With PET-OMAD-S (machine-learned potential), we obtain for InGa5As2P4 (space group #1) an incompressibility of 70 GPa. With MACE-MPA-0 (machine-learned potential), we obtain for BPS3O (space group #1) an incompressibility of 41 GPa. Calculations on ordered Sn0.25Si0.25Ge0.5 (space group #115) with PBEsol yield an incompressibility of 65 GPa. With PET-OMat-S (machine-learned potential), we obtain for AlIn3P2AsSb (space group #25) an incompressibility of 53 GPa.